Q: What does r²SCAN give for Os<sub>4</sub>Re<sub>4</sub>Ge<sub>3</sub>Si<sub>10</sub> [C2/c]?
A: The net moment is 0.00 μB per atom.

Q: What does r²SCAN give for TaSc<sub>3</sub>N<sub>4</sub> [P6<sub>3</sub>/mmc]?
A: The net moment is 0.00 μB per atom.